Simulation summary

AlCu4Ti (Cmmm, #65); HSEsol; calculated VBM–CBM gap: 0.00 eV
AuNiAg4 (P4/mmm, #123); GAM; average volume per atom: 17.7 Å3/atom